crystal & space group & system & theory & calculated smallest valence-to-conduction band gap at the same k-point [eV] \\
\hline
KAgO$_{2}$ & C2/c & - & evGW0@r2SCAN & 4.346 \\
Pb$_{3}$Zn$_{2}$S$_{2}$Se$_{3}$ & R3m & - & LC-ωPBE & 5.351 \\
Zn$_{2}$SSe & P$\bar{4}$m2 & (001) in-plane biaxial strain of +2.4%, no out-of-plane cell relaxation & DD-RSH-CAM & 3.211 \\
LiAuH$_{2}$ & R$\bar{3}$m & uniaxial strain ε = -1% along [11$\bar{2}$0] & vdW-DF2 & 1.431 \\